The ligand transfer F* + Si(CH3)3(NMe2) → NMe2* + SiF(CH3)3, which hands NMe2 to a top Si atom (originally bonded to 3 O and 1 F) on amorphous SiO2 film surface carrying 4.1 fluorine atoms per nm² (1.45 nm² cell) was studied in ωB97M-V//r2SCAN+rVV10 with a CCSD(T) cluster correction (remark: r2SCAN+rVV10 missed its lab check on barriers; a higher saddle may lie on the way; one patch of a glass that a learned potential made; the surface is metastable, as it has a lower form), where its activation energy from the adsorbed state equals 1.20 eV, its saddle-point energy relative to the separated reactants equals 0.64 eV, its Ea,rev (from the adsorbed products) equals 1.16 eV and its overall barrier including desorption (largest rise from any state to a later one) equals 1.20 eV.